Task: estimate the r2SCAN result for La2MgZn [Fm-3m, #225].
Answer: magnetic moment 0.00 μ_B/atom

Q: What does HSEsol give for Ag4PbSnTe4 [P-3m1]?
A: The magnetic moment is 0.00 μ_B/atom.

Q: What does r2SCAN give for NiCo2O4 [Imma]?
A: The magnetic moment is 0.00 μ_B/atom.
When NiCo2O4 (spinel, Fd-3m) is measured, the saturation moment per atom is 0.214 μB.

Task: estimate the r2SCAN result for Zn2Ti3O8 [P4332].
Answer: magnetic moment 0.00 μ_B/atom

Q: What does HSE06 give for SrHgF2 [R-3m, #166]?
A: The magnetic moment is 0.00 μ_B/atom.

Task: estimate the r2SCAN+rVV10 result for LaCdS2I [R-3m, #166].
Answer: magnetic moment 0.00 μ_B/atom

Task: estimate the r2SCAN+rVV10 result for MgCr3O6 [R3, #146].
Answer: magnetic moment 0.00 μ_B/atom

Task: estimate the r2SCAN result for Mn4FeIr [Amm2] (remark: the magnetic order is undecided).
Answer: magnetic moment 0.28 μ_B/atom

Q: What does r2SCAN+U give for NiMnF8 [Imm2, #44] (remark: the magnetic order is undecided)?
A: The magnetic moment is 0.30 μ_B/atom.

Task: estimate the r2SCAN result for YMgCo4 [F-43m, #216].
Answer: magnetic moment 0.93 μ_B/atom

Q: What does r2SCAN give for Sc3Co2NiC3 [Ama2, #40]?
A: The magnetic moment is 0.06 μ_B/atom.

Q: What does HSE06 give for Li2FeO3 [Fdd2, #43]?
A: The magnetic moment is 0.17 μ_B/atom.

Task: estimate the r2SCAN result for Gd3AgGa5 [P-62m, #189].
Answer: magnetic moment 0.00 μ_B/atom

Task: estimate the PBEsol result for Zn5Te4S [I-4m2, #119].
Answer: magnetic moment 0.00 μ_B/atom

Q: What does r2SCAN give for Ba2BiCoO6 [C2/m, #12]?
A: The magnetic moment is 0.00 μ_B/atom.

Q: What does r2SCAN+rVV10 give for Al2O2BrCl [Amm2, #38]?
A: The magnetic moment is 0.00 μ_B/atom.

Q: What does r2SCAN+rVV10 give for Cs2Mn3Se4 [Ibam, #72]?
A: The magnetic moment is 0.00 μ_B/atom.

Task: estimate the r2SCAN result for Rb3CuC4 [R-3m].
Answer: magnetic moment 0.00 μ_B/atom

Q: What does r2SCAN+rVV10 give for V2SIBr [P2/m, #10]?
A: The magnetic moment is 0.00 μ_B/atom.

Task: estimate the r2SCAN result for Ho2PtCu3Si4 [P-4m2] (remark: 4f moments left out).
Answer: magnetic moment 0.00 μ_B/atom

Task: estimate the r2SCAN+U result for V(PO4)Cl [C2/c, #15].
Answer: magnetic moment 0.00 μ_B/atom

Q: What does PBE give for La5Ni2Te2 [Cmcm, #63]?
A: The magnetic moment is 0.00 μ_B/atom.

Q: What does r2SCAN+rVV10 give for Ag2TiBr6 [R-3, #148]?
A: The magnetic moment is 0.00 μ_B/atom.

Q: What does HSEsol give for CsBiTe2 [R-3m]?
A: The magnetic moment is 0.00 μ_B/atom.